* HfSiO4 in I41/amd, vacancy of Hf, charge -1, spin 1/2, about C1 symmetry, nucleus: Hf with 8 O at 2.10 to 2.26 Å, 4.55 Å from the atom with the most spin: HSE (remark: this charge is never the stable one) site spin magnetisation (Voronoi-cell integration) 0.000 electrons
* bare Ir(111) slab, As atom (bonded to 3 H, and to Ir of the surface) of intact adsorbed AsH3, coverage 0.98 per nm²: r2SCAN ΔSCF on r2SCAN+rVV10 geometries (remark: its lab check passed, but had no case like this; its calibration, in a metal, may not carry over; at best metastable, as a reacted form is lower) As 3d5/2 core-level binding energy (CLBE, Fermi-level reference, aligned to one measured peak) 42.62 eV
* gas-phase OsO2F fragmenting into OsOF and atomic oxygen: ωB97M-V//ωB97X-D3(BJ) (remark: not checked against measurements) 0 K bond dissociation energy 5.78 eV
* the reaction Mo(C2H4)Cp2Cl* → MoCp2Cl* + C2H4* on Mo(110): r2SCAN+rVV10//rev-vdW-DF2 (remark: this method puts whole depositions too far uphill) reaction energy relative to isolated adsorbed species, without coadsorbate interactions -0.01 eV
* the gas-phase ligand exchange TaBr5 + SiH2Cl2 → TaHBr4 + SiHBrCl2: transition-state theory with Eckart tunneling on r2SCAN-D4//ωB97X-D3(BJ) (remark: not checked against measurements) log10 k at 100 °C (high-pressure limit, k in cm³ molecule⁻¹ s⁻¹) -24.8, log10 k at 200 °C (high-pressure limit, k in cm³ molecule⁻¹ s⁻¹) -22.8, log10 k at 300 °C (high-pressure limit, k in cm³ molecule⁻¹ s⁻¹) -21.4, log10 k at 400 °C (high-pressure limit, k in cm³ molecule⁻¹ s⁻¹) -20.5
* Hf0.5Zr0.5O2:Zn (Pca2₁, 6.25% cation-site substitution, 3.12% of O sites vacant for charge balance), stress-free, one quasi-random Hf15Zr15Zn2O62 cell, uniform polarization reversal with oxygen crossing the cation planes, through Pbcm: DFT-LDA (remark: not checked against measurements) ferroelectric switching barrier 157.5 meV per formula unit, energy of the polarization-reversed state with respect to the starting state, for a fixed dopant arrangement 23.3 meV per formula unit, P_sp (half the switching charge along c) 69.8 μC/cm²
* clean (100) surface of TiN, surface Ti atom (bonded to H and 5 N; 0.1 Å below the adsorbate-free surface's top heavy atom; one of 4 alike) beside reacted trisilylamine (rearranged), coverage 0.86 per nm²: RPBE ΔSCF on r2SCAN+rVV10 geometries (remark: its lab check passed, but had no case like this; its calibration, in a metal, may not carry over; other products may be lower) Ti 2p3/2 core-level binding energy (CLBE, Fermi-level reference, aligned to one measured peak) 454.72 eV
* O_i near the a-HfO2/a-InGaZnO4 interface, 1.4 Å into the amorphous InGaZnO4 from interface 1, bonded to 1 O at charge +2, bonded to 1 Ga + 3 Zn at charge -2: HSE (remark: one site in one model; the glass itself may hold the carrier; includes a wider rearrangement of the stack; the defect moves or rebonds away from this site; this method missed its lab check) (0/-2) charge transition level above the a-InGaZnO4 VBM 2.21 eV, thermodynamic transition level (0/-2), energy below the conduction band minimum of amorphous InGaZnO4 0.42 eV, (0/-2) charge transition level above the a-HfO2 VBM 1.95 eV, thermodynamic transition level (0/-2), energy below the conduction band minimum of amorphous HfO2 3.61 eV
* gas-phase dissociative ionization e⁻ + dmamp → (CH3)2NCH2C(CH3)2 + O⁺ + 2 e⁻, parent molecule: 1-dimethylamino-2-methyl-2-propoxyl radical: r2SCAN-D4//ωB97X-D3(BJ) (remark: not checked against measurements) thermochemical threshold at 0 K 17.77 eV
* amorphous HfO2 with 6.7 OH per nm², reaction O-[C3H9Si]* + Ru(EtCp)2 → O-Ru(EtCp)* + [C3H9Si]EtCp (Ru(EtCp)2 = bis(ethylcyclopentadienyl)ruthenium) at a full inhibitor layer of (dimethylamino)trimethylsilane (bound by SiMe3(NMe2) + H* → SiC3H9* + C2H7N; 2.5 per nm²), 1.19 nm² cell, gas at 10 Pa: transition-state theory on HSE06-D3(BJ)//r2SCAN+rVV10 (remark: not checked against measurements; from a constrained structure, not a true saddle; one patch of a glass that a learned potential made; with estimated vibrations) base-10 logarithm of the unimolecular rate constant from the adsorbed state in s⁻¹ at 250 °C -38.5
* 4H-SiC, gold interstitial: r2SCAN with HSE06 band edges (remark: a lower state may be missing; spin-orbit coupling matters here, and is left out; less sure for a partly filled d or f shell; a charge may not be stable; an unsure finite-size correction; the host's gap may be too narrow; the guest may have taken a host atom's site) E(3+/2+) - E_VBM 0.06 eV, E_CBM - E(3+/2+) 3.07 eV
* gaseous MoO2(SiH2I)I: ωB97X-D3(BJ) (remark: a species has a lower, rearranged form) dipole moment 5.11 D
* InGaZnO4 in a low-density amorphous state at 5.24 g/cm³, mean spectrum of 8 random O atoms, defect-free, quenched sample 1, 1 eV broadening, energy scale calibrated to ZnO's measured peak: LAK with a full core hole on r2SCAN geometries (remark: not checked against measurements; a learned potential made the glass) cross section at the 1st of 2 maxima in the O K-edge NEXAFS spectrum 0.90 Mb, σ_peak (O K-edge, 2nd of 2 peaks) 0.59 Mb
* the aqueous cleavage of the Ga-O bond of Ga(OH)2(H2O)-OZn(OH)(H2O)2 (a cluster model of an oxide of In, Ga, Zn or Sn, such as IGZO or ITO) by HF2⁻, 3 further explicit waters, etchant at 1 mol/L, a path on which the metal first binds the new group: B3LYP-D4/C-PCM (remark: this method missed its lab check; the metal has fewer neighbors than in many solids, so may react far more easily than its film; the metal may hold too few waters; ωB97M-V's barriers on metals are below measured ones; forms with a further bridge, which can be much lower, were left out) Gibbs free energy increase at 25 °C between the two points that define the ωB97M-V barrier 25.9 kJ/mol
* Si32C16O48H32 supercell representing OSG (SiCOH) with one CH2 bridge per three oxygen bridges, reaction Si-C + NH3 → Si-NH2 + H-C of one molecule with one Si-C bond, at one 1.84 Å bond picked for a low product, with the attacked Si bonded to 3 O and 1 C, and the leaving C to 2 H and 2 Si at angles of 106°, 111° and 117° to the bond: rev-vdW-DF2 on r2SCAN+rVV10 geometries (remark: barely checked against measurements; the glass is a bond-switching model; probably about 0.2 eV too low, to judge by coupled cluster on molecules) saddle-point energy (isolated molecule + pristine glass taken as zero) 1.93 eV, barrier to reaction from the molecule's energetically most favourable state beside the bond 2.37 eV
* Nb at the coincidence interface of Mo(110) with Ti-terminated TiN(111), one solute atom per 0.98 nm², matched at 14:13 surface cells, rotated by 0.8°, TiN strained by 0.2% and -2.7%: r²SCAN (remark: this method missed its lab check; an idealized interface, with no sites tried inside the TiN) Rice-Wang change in work of separation per solute atom, solute on the Mo fracture surface (negative if embrittling) -0.29 eV, Δ(2γ_int), solute on the Mo fracture surface -0.05 J m⁻²
* regular Si-Si bond with added 2 F near the interface of SiO2 on Si(001) (model 2), 1.9 Å into the Si from interface 1: HSE (remark: one site in one model) M_tot (spin) for charge state +2 0.00 μ_B
* Al(Me-amd)(CH3) adsorbed on Ni(111), Me-amd: N,N'-dimethylacetamidinate: rev-vdW-DF2 (remark: this method missed its lab check) formation energy relative to Al(s), CH4(g), NH3(g) and H2(g) 2.00 eV
* β-Si3N4(0001) with 6.0 OH and 6.0 NH per nm², reaction O-[C3H9Si]* + MoO2Cl2 → O-MoOCl2(O[C3H9Si])* at a full inhibitor layer of (dimethylamino)trimethylsilane (bound by SiMe3(NMe2) + H* → SiC3H9* + C2H7N; 2.0 per nm²), less one molecule per cell,, 1.50 nm² cell, gas at 10 Pa: transition-state theory on rev-vdW-DF2//r2SCAN+rVV10 (remark: not checked against measurements; an unconfirmed saddle; the slab has a lower form; with estimated vibrations) lg(r_net / s⁻¹) per site, competing pathways excluded, T = 250 °C -19.1, lg(r_net / s⁻¹) per site, competing pathways excluded, T = 400 °C -14.8, lg(r_net / s⁻¹) per site, competing pathways excluded, T = 550 °C -12.1
* clean Si(001)-2×1, with one Sn atom just under the site, reaction SiH2Cl2(g) → SiHCl2* + H* (dissociative adsorption) at the two atoms of one dimer (bare Si and bare Si), 2.36 nm² cell: HSE06-D3(BJ)//r2SCAN+rVV10 (remark: not checked against measurements) adsorption energy prior to reaction, negative for binding -0.53 eV, energy of the product relative to the separated reactants -2.47 eV
* clean Si(001)-2×1, reaction AsH2C(CH3)3(g) → AsHC(CH3)3* + H* (dissociative adsorption; AsHC(CH3)3 goes to the Si atom and H to the Ge atom) at neighbouring atoms of two dimers in one row (bare Si and bare Ge), 2.36 nm² cell: r2SCAN+rVV10 (remark: a state with two lone dangling bonds may have a lower, spin-polarized form) zero-point energy correction to the reaction energy from the separated reactants to the product 0.01 eV
* one Ti atom on free-standing pristine monolayer GaS: HSE06+rVV10 on r2SCAN+rVV10 geometries (remark: the same calculation in r2SCAN+rVV10 missed its lab check; the highest hop lies on one face, not in the crossing) transition-state energy relative to the isolated atom, for passage through the sheet -1.13 eV
* anatase-type TiO2 containing 1 interstitial Li and 1 Ti-site La for every 8 formula units, lowest arrangement found, stress-free, space group P1, the ideal anatase cell's axes a ≤ b: GGA-PBEsol (remark: not checked against measurements; the cell is polar, so this may be a frozen ferroelectric's response; includes local shifts around the defects) ionic dipole moment per unit volume from formal charges 12.2 μC/cm²
* β-ZrF4(100) with one added ZrF4 unit, reaction Zr* + 4 F* + 2 SiCl4(g) → ZrF2Cl2(g) + 2 SiFCl3(g) at the added Zr atom (originally bonded to 6 F), 1.54 nm² cell: RPBE//r2SCAN+rVV10 (remark: r2SCAN+rVV10 missed its lab check on which materials etch) overall reaction energy, normalised to the number of atoms removed -0.65 eV